First-principles data

formula; symmetry; system; method; result
orthorhombic ordered W0.5Mo0.5Se2; #59; neutral native Mo interstitial, 24-atom supercell, referenced to the pure elements; rev-vdW-DF2; ΔE_f 3.3 eV
beta-AuTi3; -; -; rev-vdW-DF2; electronic DOS in a window of about ±0.4 eV centered on the Fermi energy 1.116 states/eV per atom